Simulation summary

## Y2I2Cl (C2/m)
r2SCAN+rVV10 results
EFG tensor eigenvalue V_zz for Cl: -1.54 ×10²¹ V/m²
electric field gradient asymmetry η at the chlorine nucleus: 0.59
Cl NQCC (absolute value): 3.04 MHz
highest ν_NQR(Cl): 1.61 MHz

## Ba2Cd(BO3)2 (C2/m)
DFT (r2SCAN) results
EFG tensor eigenvalue V_zz for Ba: 11.9 ×10²¹ V/m²
electric field gradient asymmetry η at the barium nucleus: 0.16
Ba NQCC (absolute value): 68.1 MHz
highest ν_NQR(Ba): 34.2 MHz
EFG tensor eigenvalue V_zz for Cd: 8.72 ×10²¹ V/m²
electric field gradient asymmetry η at the cadmium nucleus: 0.50

## Ba2TeI2 (P-3m1)
r2SCAN+rVV10 results
EFG tensor eigenvalue V_zz for Ba: 2.46 ×10²¹ V/m²
electric field gradient asymmetry η at the barium nucleus: 0.00
Ba NQCC (absolute value): 14.0 MHz
highest ν_NQR(Ba): 7.02 MHz
EFG tensor eigenvalue V_zz for Te: -2.62 ×10²¹ V/m²
electric field gradient asymmetry η at the tellurium nucleus: 0.00

## Ti3Ga (I4/mmm)
DFT (r2SCAN) results
EFG tensor eigenvalue V_zz for Ga: 1.24 ×10²¹ V/m²
electric field gradient asymmetry η at the gallium nucleus: 0.10
Ga NQCC (absolute value): 5.13 MHz
highest ν_NQR(Ga): 2.57 MHz

## Ta4FeSi (P4/mcc)
DFT (r2SCAN) results
EFG tensor eigenvalue V_zz for Si: 3.48 ×10²¹ V/m²
electric field gradient asymmetry η at the silicon nucleus: 0.00

## C8H10CoN4O6S2 (P-1)
r2SCAN+rVV10 results
EFG tensor eigenvalue V_zz for Co: 8.91 ×10²¹ V/m²
electric field gradient asymmetry η at the cobalt nucleus: 0.78
Co NQCC (absolute value): 90.5 MHz
highest ν_NQR(Co): 18.1 MHz
EFG tensor eigenvalue V_zz for S: 20.7 ×10²¹ V/m²
electric field gradient asymmetry η at the sulfur nucleus: 0.43

## Pd2ZrIn (P63/mmc)
DFT (r2SCAN) results
EFG tensor eigenvalue V_zz for Pd: -3.32 ×10²¹ V/m²
electric field gradient asymmetry η at the palladium nucleus: 0.00
Pd NQCC (absolute value): 53.0 MHz
highest ν_NQR(Pd): 15.9 MHz
EFG tensor eigenvalue V_zz for Zr: -7.00 ×10²¹ V/m²
electric field gradient asymmetry η at the zirconium nucleus: 0.00

## Ag2IBr (I-42d)
r2SCAN+rVV10 results
EFG tensor eigenvalue V_zz for Ag: -0.50 ×10²¹ V/m²
electric field gradient asymmetry η at the silver nucleus: 0.41
EFG tensor eigenvalue V_zz for I: -1.26 ×10²¹ V/m²
electric field gradient asymmetry η at the iodine nucleus: 0.00
I NQCC (absolute value): 21.0 MHz
highest ν_NQR(I): 6.30 MHz

## Pb2VO2F5 (P-1)
DFT (r2SCAN) results
EFG tensor eigenvalue V_zz for V: -6.11 ×10²¹ V/m²
electric field gradient asymmetry η at the vanadium nucleus: 0.46
V NQCC (absolute value): 7.68 MHz
highest ν_NQR(V): 1.61 MHz

## K3ScBr6 (P21/c)
r2SCAN+rVV10 results
EFG tensor eigenvalue V_zz for Sc: 0.50 ×10²¹ V/m²
electric field gradient asymmetry η at the scandium nucleus: 0.22
Sc NQCC (absolute value): 2.68 MHz
highest ν_NQR(Sc): 0.572 MHz

## Tl2SrMgF6 (C2/m)
DFT (r2SCAN) results
EFG tensor eigenvalue V_zz for Tl: 2.06 ×10²¹ V/m²
electric field gradient asymmetry η at the thallium nucleus: 0.02
EFG tensor eigenvalue V_zz for Sr: -3.54 ×10²¹ V/m²
electric field gradient asymmetry η at the strontium nucleus: 0.67
Sr NQCC (absolute value): 26.1 MHz
highest ν_NQR(Sr): 4.19 MHz

## NbV2B6 (P6/mmm)
DFT (r2SCAN) results
EFG tensor eigenvalue V_zz for Nb: 3.17 ×10²¹ V/m²
electric field gradient asymmetry η at the niobium nucleus: 0.00
Nb NQCC (absolute value): 24.5 MHz
highest ν_NQR(Nb): 4.09 MHz
EFG tensor eigenvalue V_zz for V: 2.20 ×10²¹ V/m²
electric field gradient asymmetry η at the vanadium nucleus: 0.00

## Co2PdP (Cmcm)
DFT (r2SCAN) results
EFG tensor eigenvalue V_zz for Co: 2.70 ×10²¹ V/m²
electric field gradient asymmetry η at the cobalt nucleus: 0.30
Co NQCC (absolute value): 27.4 MHz
highest ν_NQR(Co): 5.83 MHz
EFG tensor eigenvalue V_zz for P: 2.38 ×10²¹ V/m²
electric field gradient asymmetry η at the phosphorus nucleus: 0.98

## yttrium indium oxide (YInO3) (R-3c)
DFT (r2SCAN) results
EFG tensor eigenvalue V_zz for O: 4.26 ×10²¹ V/m²
electric field gradient asymmetry η at the oxygen nucleus: 0.41
O NQCC (absolute value): 2.64 MHz
highest ν_NQR(O): 0.768 MHz

## Ba2Pd3AgGa4 (P-4m2)
DFT (r2SCAN) results
EFG tensor eigenvalue V_zz for Ba: 0.76 ×10²¹ V/m²
electric field gradient asymmetry η at the barium nucleus: 0.21
Ba NQCC (absolute value): 4.33 MHz
highest ν_NQR(Ba): 2.18 MHz
EFG tensor eigenvalue V_zz for Ag: 9.71 ×10²¹ V/m²
electric field gradient asymmetry η at the silver nucleus: 0.00

## Y2PdGa6 (Fm-3m)
DFT (r2SCAN) results
EFG tensor eigenvalue V_zz for Y: 0.00 ×10²¹ V/m²
EFG tensor eigenvalue V_zz for Pd: 0.00 ×10²¹ V/m²
EFG tensor eigenvalue V_zz for Ga: -0.56 ×10²¹ V/m²
electric field gradient asymmetry η at the gallium nucleus: 0.00
Ga NQCC (absolute value): 2.31 MHz
highest ν_NQR(Ga): 1.15 MHz

## ZnVP2O7 (P-1)
r2SCAN+U results
EFG tensor eigenvalue V_zz for Zn: 7.82 ×10²¹ V/m²
electric field gradient asymmetry η at the zinc nucleus: 0.42
Zn NQCC (absolute value): 23.1 MHz
highest ν_NQR(Zn): 6.71 MHz
EFG tensor eigenvalue V_zz for V: -2.11 ×10²¹ V/m²
electric field gradient asymmetry η at the vanadium nucleus: 0.74

## Sc2NbMn5B2 (P4/mbm)
DFT (r2SCAN) results
EFG tensor eigenvalue V_zz for Sc: 0.14 ×10²¹ V/m²
electric field gradient asymmetry η at the scandium nucleus: 1
Sc NQCC (absolute value): 0.755 MHz
highest ν_NQR(Sc): 0.144 MHz
EFG tensor eigenvalue V_zz for Nb: -0.74 ×10²¹ V/m²
electric field gradient asymmetry η at the niobium nucleus: 0.00

## Sr3In2F12 (P4/mbm)
DFT (r2SCAN) results
EFG tensor eigenvalue V_zz for In: -4.94 ×10²¹ V/m²
electric field gradient asymmetry η at the indium nucleus: 0.65
In NQCC (absolute value): 92.2 MHz
highest ν_NQR(In): 14.8 MHz

## CsAgHfSe3 (P21/m)
r2SCAN+rVV10 results
EFG tensor eigenvalue V_zz for Hf: -11.8 ×10²¹ V/m²
electric field gradient asymmetry η at the hafnium nucleus: 0.51
Hf NQCC (absolute value): 958 MHz
highest ν_NQR(Hf): 200 MHz

## TiV2B6 (P6/mmm)
DFT (r2SCAN) results
EFG tensor eigenvalue V_zz for Ti: 0.89 ×10²¹ V/m²
electric field gradient asymmetry η at the titanium nucleus: 0.00
Ti NQCC (absolute value): 5.29 MHz
highest ν_NQR(Ti): 1.13 MHz
EFG tensor eigenvalue V_zz for V: 2.33 ×10²¹ V/m²
electric field gradient asymmetry η at the vanadium nucleus: 0.00

## Sc4RuIn3 (P4/mmm)
DFT (r2SCAN) results
EFG tensor eigenvalue V_zz for Ru: 6.57 ×10²¹ V/m²
electric field gradient asymmetry η at the ruthenium nucleus: 0.00
Ru NQCC (absolute value): 73.1 MHz
highest ν_NQR(Ru): 21.9 MHz

## BaYAgTe2Se (C2/m)
r2SCAN+rVV10 results
EFG tensor eigenvalue V_zz for Se: 6.51 ×10²¹ V/m²
electric field gradient asymmetry η at the selenium nucleus: 0.81

## Sc6RhAl2 (P-62m)
DFT (r2SCAN) results
EFG tensor eigenvalue V_zz for Rh: 13.9 ×10²¹ V/m²
electric field gradient asymmetry η at the rhodium nucleus: 0.00
EFG tensor eigenvalue V_zz for Al: 3.37 ×10²¹ V/m²
electric field gradient asymmetry η at the aluminum nucleus: 0.00
Al NQCC (absolute value): 11.9 MHz
highest ν_NQR(Al): 3.58 MHz

## K2RhS2 (Immm)
DFT (r2SCAN) results
EFG tensor eigenvalue V_zz for S: -2.61 ×10²¹ V/m²
electric field gradient asymmetry η at the sulfur nucleus: 0.37
S NQCC (absolute value): 4.38 MHz
highest ν_NQR(S): 2.24 MHz

## CaMnGe3 (P63/mmc)
DFT (r2SCAN) results
EFG tensor eigenvalue V_zz for Ca: 0.65 ×10²¹ V/m²
electric field gradient asymmetry η at the calcium nucleus: 0.00
Ca NQCC (absolute value): 0.637 MHz
highest ν_NQR(Ca): 0.137 MHz
EFG tensor eigenvalue V_zz for Mn: -2.12 ×10²¹ V/m²
electric field gradient asymmetry η at the manganese nucleus: 0.00

## K2ZrI6 (R-3)
r2SCAN+rVV10 results
EFG tensor eigenvalue V_zz for K: 0.75 ×10²¹ V/m²
electric field gradient asymmetry η at the potassium nucleus: 0.00
K NQCC (absolute value): 1.09 MHz
highest ν_NQR(K): 0.546 MHz
EFG tensor eigenvalue V_zz for Zr: 0.48 ×10²¹ V/m²
electric field gradient asymmetry η at the zirconium nucleus: 0.00

## MgRhGe (I4/mmm)
DFT (r2SCAN) results
EFG tensor eigenvalue V_zz for Mg: -1.20 ×10²¹ V/m²
electric field gradient asymmetry η at the magnesium nucleus: 0.00
Mg NQCC (absolute value): 5.78 MHz
highest ν_NQR(Mg): 1.73 MHz
EFG tensor eigenvalue V_zz for Rh: 1.97 ×10²¹ V/m²
electric field gradient asymmetry η at the rhodium nucleus: 0.40

## SrMgAsBr (R-3m)
r2SCAN+rVV10 results
EFG tensor eigenvalue V_zz for Sr: 0.55 ×10²¹ V/m²
electric field gradient asymmetry η at the strontium nucleus: 0.00
Sr NQCC (absolute value): 4.07 MHz
highest ν_NQR(Sr): 0.678 MHz
EFG tensor eigenvalue V_zz for Mg: 0.065 ×10²¹ V/m²
electric field gradient asymmetry η at the magnesium nucleus: 0.00

## La4Ni2Al5 (P2/m)
DFT (r2SCAN) results
EFG tensor eigenvalue V_zz for Ni: 7.08 ×10²¹ V/m²
electric field gradient asymmetry η at the nickel nucleus: 0.50
Ni NQCC (absolute value): 27.7 MHz
highest ν_NQR(Ni): 14.4 MHz

## Ca2NiNb2O8 (C2/c)
r2SCAN+U results
EFG tensor eigenvalue V_zz for Ca: 4.33 ×10²¹ V/m²
electric field gradient asymmetry η at the calcium nucleus: 0.72
Ca NQCC (absolute value): 4.27 MHz
highest ν_NQR(Ca): 0.865 MHz
EFG tensor eigenvalue V_zz for Ni: -2.16 ×10²¹ V/m²
electric field gradient asymmetry η at the nickel nucleus: 0.06

## V3W3Ge2 (R32)
DFT (r2SCAN) results
EFG tensor eigenvalue V_zz for V: -2.48 ×10²¹ V/m²
electric field gradient asymmetry η at the vanadium nucleus: 0.04
V NQCC (absolute value): 3.12 MHz
highest ν_NQR(V): 0.668 MHz
EFG tensor eigenvalue V_zz for W: 7.88 ×10²¹ V/m²
electric field gradient asymmetry η at the tungsten nucleus: 0.17